Simulation summary

- strontium hafnium selenide (SrHfSe₃) (space group No. 2), on the lattice of BaHfSe3: optPBE-vdW calculated band gap 0.51 eV
- CoNi₂ (space group No. 139), +0.5% biaxial strain in the (001) plane: SevenNet-0 (machine-learned potential) (remark: without LO-TO splitting) highest zone-center phonon frequency 272 cm⁻¹
- SSe₂Y₂ (space group No. 166): r2SCAN+D3(BJ) mean electron effective mass 0.61 electron masses
- Au₂BiGe₂Sb (space group No. 6): DFT (r2SCAN) lowest optical phonon at the zone centre (negative if imaginary) 38.03 cm⁻¹